DFT results

Al2AgV (P4/mmm, tetragonal) | GGA-PBEsol | lowest ω_opt(Γ) (< 0 if imaginary) 82.68 1/cm
Au5In (P2/m), (110) surface, 5.7 Å film | HSE | calculated band gap 0.00 eV
NiIrScMg (F-43m, cubic), (110) surface plane, film thickness 4.4 Å | HSE | mean density of states in a window of roughly ±0.2 eV centred on EF 0.305 states/eV per atom
Ni8Mo (I4/mmm, tetragonal) | EAM (force field) | elastic tensor component C44 126.7 GPa | Poisson's ratio from the Hill-averaged bulk and shear moduli 0.321 | polycrystalline P-wave velocity 5.328 km s⁻¹ | speed of sound (shear waves, polycrystal) 2.736 km s⁻¹ | Debye temperature derived from elastic moduli 407.0 K
BiPt9Hf2 (P4/mmm, tetragonal), neutral platinum-on-hafnium antisite (Pt_Hf), 24-atom cell, chemical potentials of the pure elements | r²SCAN | ΔEf 4.45 eV
SnSi4 (Imm2, orthorhombic) | GGA-PBEsol | V/N 22.5 Å3/atom
SrIrSi (P213) | PET-MAD-S 1.6 (machine-learned potential) | bulk modulus K 98 GPa
Bi2Te3-type In2Te3 (R-3m), Cu substituting for In, 1 in 14 | PET-MAD-S 1.6 (machine-learned potential) (remark: doubtful: it includes the strain energy of another functional's geometry) | ΔE_sub 1.77 eV